DFT results

We ran SevenNet-0 (machine-learned potential) on Mg2Sc6NO (Fm-3m) and found that its atomic volume is 18.1 Å3/atom.
When trigonal Ga5AlP3N3 (P3m1) is calculated with DFT (PBEsol), the atomic volume is 15.5 Å3/atom.
When monoclinic ordered Sn0.25Si0.125Ge0.625 (Cm) (biaxially strained by +1% in the (001) plane) is calculated with GFN1-xTB (tight binding), the atomic volume is 25.9 Å3/atom.
When triclinic ordered GaTe0.5S2.5 (P1) is calculated with DFT (r2SCAN) (remark: doubtful: two programs disagree under PBEsol), the atomic volume is 26.5 Å3/atom.
When hexagonal YAgSi (P-6m2) is calculated with DFT (r2SCAN), the atomic volume is 20.6 Å3/atom.
When CdBeSSe (P3m1) is calculated with PET-MAD-S 1.6 (machine-learned potential), the atomic volume is 21.1 Å3/atom.
When orthorhombic VO2F (Imma) is calculated with HISS, the atomic volume is 12.0 Å3/atom.
When tetragonal Zr3V3C5N (P4/mmm) is calculated with DFT (PBEsol), the atomic volume is 10.8 Å3/atom.
We ran r²SCAN-L on cubic Ca2AgSn (Fm-3m) and found that its atomic volume is 26.5 Å3/atom.
We ran GFN1-xTB (tight binding) on orthorhombic InAl5PAs5 (Pmm2) and found that its atomic volume is 22.2 Å3/atom.
When orthorhombic Sr2Mg2PdPtSi4 (C222) is calculated with r²SCAN+SOC, the atomic volume is 19.5 Å3/atom.
We ran DFT (r2SCAN) on monoclinic LaY3Pd4O10 (Pm) and found that its atomic volume is 12.9 Å3/atom.
We ran DFT (r2SCAN) on rhombohedral Tl2PbGeBr6 (R3) and found that its atomic volume is 36.7 Å3/atom.
We ran vdW-DF3-opt2 on tetragonal GaAsS4 (I-4) (remark: doubtful: it relaxed to a cell whose proportions differ from the given one's by over 8%) and found that its atomic volume is 23.0 Å3/atom.
We ran SCAN on trigonal Mg2Zn2S3Te (P3m1) (pressurized to 4 GPa) (remark: doubtful: the cell isn't fully relaxed) and found that its atomic volume is 21.8 Å3/atom.
We ran DFT (LDA) on rhombohedral Cd2YAsO6 (R3) and found that its atomic volume is 11.8 Å3/atom.
We ran PET-OMAD-S+D3(BJ) (machine-learned potential) on monoclinic In3GaP3As (Pm) (biaxially strained by -2.25% in the (001) plane) and found that its atomic volume is 23.3 Å3/atom.
When cubic ordered W0.625Mo0.375 (Im-3m) is calculated with EAM (force field), the atomic volume is 15.9 Å3/atom.
When CdHg4Se3Te2 (Imm2) is calculated with r²SCAN+rVV10, the atomic volume is 31.2 Å3/atom.
When monoclinic SiBr2Cl (C2/m) (pressurized to 2 GPa) is calculated with HSE06+D3, the atomic volume is 28.7 Å3/atom.
We ran DFT (PBEsol) on hexagonal TiWCAs (P-6m2) and found that its atomic volume is 12.9 Å3/atom.
When orthorhombic Pt4AgTiCu4 (Pmmm) (biaxially strained by -1.5% in the (100) plane) is calculated with EAM (force field) (remark: doubtful: it relaxed to a cell whose proportions differ from the given one's by over 8%), the atomic volume is 13.6 Å3/atom.
We ran SevenNet-l3i5 (machine-learned potential) on orthorhombic Ti3Pt2PdCu2Al (Amm2) and found that its atomic volume is 14.9 Å3/atom.
We ran EAM (force field) on trigonal FeMoAl (P-3m1) (remark: not the ground state; doubtful: it relaxed to a cell whose proportions differ from the given one's by over 8%) and found that its atomic volume is 14.6 Å3/atom.